Calculated properties

Hf2Zr2S3Se5 (P1), neutral Zr-on-Hf antisite (next to 6 Se), 24-atom cell, from the pure elements | DFT (LDA) (remark: doubtful: it includes the strain energy of another functional's geometry) | defect formation energy: -0.09 eV
MgRh$_2$NiN (P4/mmm, no. 123), neutral missing N atom (v$_{\mathrm{N}}$), 30-atom simulation cell, with respect to the elemental phases | DFT-HSE06 (remark: doubtful: it includes the strain energy of another functional's geometry) | defect formation energy: 0.18 eV
TiSn$_3$S$_7$Se (R3m, no. 160), neutral S interstitial (S$_{\mathrm{i}}$), 24-atom simulation cell, with respect to the elemental phases | DFT-r2SCAN (remark: doubtful: the cell, or its vacuum, may be too small for this result) | defect formation energy: 1.06 eV
Mg$_3$PdCu (Cmcm, no. 63), neutral missing Mg atom (v$_{\mathrm{Mg}}$) (site 3 of 3), 30-atom simulation cell, with respect to the elemental phases | OFR2 (remark: doubtful: it includes the strain energy of another functional's geometry) | defect formation energy: 1.61 eV
Nb$_4$C$_2$SiSn (P$\bar{6}$m2, no. 187), neutral Si-on-C antisite defect (Si$_{\mathrm{C}}$), 32-atom simulation cell, with respect to the elemental phases | MS-B86bl (remark: doubtful: it includes the strain energy of another functional's geometry) | defect formation energy: 2.55 eV
Ti$_6$NbBi (Amm2, no. 38), neutral He interstitial defect (He$_{\mathrm{i}}$), 32-atom simulation cell, with respect to the elemental phases | DFT-r2SCAN | defect formation energy: 2.39 eV
HfMoN2 (P-6m2), neutral Hf interstitial, 32-atom cell, from the pure elements | DFT-PBEsol | defect formation energy: 3.63 eV
PdGeSe4, neutral Pd vacancy in a sheet, 36-atom cell, from the pure elements | DFT-HSE06 (remark: doubtful: it includes the strain energy of another functional's geometry) | defect formation energy: 5.44 eV
Mn$_4$FeGe$_3$ (P$\bar{3}$1m, no. 162), neutral missing Mn atom (v$_{\mathrm{Mn}}$) (8-fold site), 32-atom simulation cell, with respect to the elemental phases | DFT-PBEsol | defect formation energy: 0.59 eV
Ag$_{11}$CuSn$_3$Sb (Pmm2, no. 25), neutral Sb-on-Ag antisite defect (Sb$_{\mathrm{Ag}}$) (site 5 of 6), 32-atom simulation cell, with respect to the elemental phases | DFT-HSE06 (remark: doubtful: it includes the strain energy of another functional's geometry) | defect formation energy: 1.16 eV
Na3TeH (Pm-3m), neutral Cu interstitial, 40-atom cell, from the pure elements | vdW-DF2 (remark: doubtful: it includes the strain energy of another functional's geometry) | defect formation energy: 2.87 eV
Li2VF6 (P42/mnm), neutral Li vacancy, 36-atom cell, from the pure elements | r²SCAN+rVV10 (remark: doubtful: it includes the strain energy of another functional's geometry) | defect formation energy: 4.95 eV
Hf$_2$AsP (R3m, no. 160), neutral missing Hf atom (v$_{\mathrm{Hf}}$) (site 2 of 2), 52-atom simulation cell, with respect to the elemental phases | DFT-HSE06 (remark: doubtful: it includes the strain energy of another functional's geometry) | defect formation energy: 3.81 eV
In$_3$Ga$_3$AlAs$_7$ (P1, no. 1), neutral As-on-Ga antisite defect (As$_{\mathrm{Ga}}$) (site 2 of 3), 28-atom simulation cell, with respect to the elemental phases | MACE-MPA-0 (machine-learned potential) | defect formation energy: 1.58 eV
Ag$_5$Cu$_6$Al (Cm, no. 8), neutral missing Ag atom (v$_{\mathrm{Ag}}$) (next to 7 Ag and 6 Cu), 36-atom simulation cell, with respect to the elemental phases | DFT-PBEsol | defect formation energy: 1.27 eV
Sc$_5$CuS$_8$ (F$\bar{4}$3m, no. 216), neutral He interstitial defect (He$_{\mathrm{i}}$), 28-atom simulation cell, with respect to the elemental phases | DFT (LDA) (remark: doubtful: it includes the strain energy of another functional's geometry) | defect formation energy: 0.27 eV
Hf$_3$Se$_4$Te$_2$ (C2/m, no. 12), neutral Se interstitial (Se$_{\mathrm{i}}$), 27-atom simulation cell, with respect to the elemental phases | r²SCAN+D3(BJ) | defect formation energy: 1.52 eV
In$_5$GaAs$_3$Sb$_3$ (Cm, no. 8), neutral Ga interstitial (Ga$_{\mathrm{i}}$), 36-atom simulation cell, with respect to the elemental phases | DFT-r2SCAN (remark: doubtful) | defect formation energy: 1.42 eV
GaAlO$_3$ (Cm, no. 8), neutral Ga-on-Al antisite defect (Ga$_{\mathrm{Al}}$) (site 1 of 3), 30-atom simulation cell, with respect to the elemental phases | DFT-PBEsol | defect formation energy: 3.09 eV
Se$_2$S (P1, no. 1), neutral Se-on-S antisite defect (Se$_{\mathrm{S}}$) (site 1 of 2), supercell size: 36 atoms, chemical potential limit: S-rich | PET-MAD-S 1.6+D3(BJ) (machine-learned potential) | defect formation energy: 0.07 eV
MgCd5S2Te4 (P1), neutral H interstitial, 24-atom cell, from the pure elements | DFT-PBEsol | defect formation energy: 1.49 eV
Pt2NiCuAl6 (P3m1), neutral Pt interstitial, 30-atom cell, from the pure elements | vdW-DF-cx (remark: doubtful: it includes the strain energy of another functional's geometry) | defect formation energy: -1.67 eV
SrZnBiSb (C2/m, no. 12), neutral missing Sr atom (v$_{\mathrm{Sr}}$), 32-atom simulation cell, with respect to the elemental phases | DFT (LDA) (remark: doubtful: it includes the strain energy of another functional's geometry) | defect formation energy: 3.27 eV
Zn8SSe7 (R3m), neutral Se vacancy (site 5 of 7), 48-atom cell, from the pure elements | DFT-r2SCAN | defect formation energy: 3.87 eV
Sn$_3$Ge$_2$Si$_3$ (P3m1, no. 156), neutral Ge interstitial (Ge$_{\mathrm{i}}$), 32-atom simulation cell, with respect to the elemental phases | PET-OMat-S (machine-learned potential) | defect formation energy: 2.38 eV
Ni$_2$Au$_3$CuSn$_6$ (P$\bar{3}$m1, no. 164), neutral missing Sn atom (v$_{\mathrm{Sn}}$) (site 1 of 3), 36-atom simulation cell, with respect to the elemental phases | DFT-HSE06 (remark: doubtful: it includes the strain energy of another functional's geometry) | defect formation energy: 1.36 eV
IrPd3Ni4Si8 (Cm), neutral Pd interstitial, 32-atom cell, from the pure elements | DFT-PBEsol | defect formation energy: 0.22 eV
K2Li2SSe (P4mm), neutral Li vacancy, 24-atom cell, from the pure elements | DFT-HSE06 (remark: doubtful: it includes the strain energy of another functional's geometry) | defect formation energy: 3.47 eV
Mg3Al2Se6 (R3), neutral Se vacancy (site 1 of 4), 33-atom cell, from the pure elements | DFT-r2SCAN | defect formation energy: 4.13 eV
Mo$_4$S$_2$Se$_5$Te (Pm, no. 6), neutral Se-on-S antisite defect (Se$_{\mathrm{S}}$) (site 2 of 2), 24-atom simulation cell, with respect to the elemental phases | vdW-DF3-opt2 (remark: doubtful: it includes the strain energy of another functional's geometry) | defect formation energy: 0.53 eV
MnAu$_5$Al (P4/mmm, no. 123), neutral Au-on-Mn antisite defect (Au$_{\mathrm{Mn}}$), 28-atom simulation cell, with respect to the elemental phases | DFT-PBEsol | defect formation energy: 0.04 eV
MnTiF6 (R-3), neutral Ti vacancy, 32-atom cell, from the pure elements | DFT-PBEsol | defect formation energy: 9.94 eV